Computed values

Crystal	Space group	Method	Hyperbolic window width [eV]	Average interband dielectric loss factor ε″ over the 800–2500 nm band
Ca₂MgPd₄Si₃	P4̄m2	DFT (r2SCAN)	0.00	35
HfMo₂	P6₃/mmc	DFT (r2SCAN)	0.00	50
Ag₇MgZn₅	Imm2	DFT (r2SCAN)	0.00	35
Ga₁₂PtZn₆	R3̄	DFT (r2SCAN)	0.00	88